orthorhombic titanium(IV) phosphide (Pnma) by PET-OMat-S (machine-learned potential) → V/N 16.2 Å^3/atom
BaAg2Se2 (I41/amd) by HSE06 hybrid DFT → V/N 30.2 Å^3/atom
rhombohedral Ta4W (R-3m), -3% uniaxial strain along [11-20] by MACE-MPA-0 (machine-learned potential) → V/N 17.6 Å^3/atom
rhombohedral cesium hexafluoroaurate (R-3m) by PBE0-1/3+SOC → V/N 19.6 Å^3/atom
monoclinic BiFO2Pb (P21/m), -1.5% uniaxial strain along [001] by DFT (PBEsol) → V/N 18.1 Å^3/atom
tetragonal At3Tl2 (I41/amd) by PET-MAD-S 1.6 (machine-learned potential) → V/N 43.1 Å^3/atom
rhombohedral Ge3Si2Sn3 (R3m) by DFT (PBEsol) → V/N 26.2 Å^3/atom
SnPb4Si3 (Amm2) by r2SCAN meta-GGA → V/N 31.8 Å^3/atom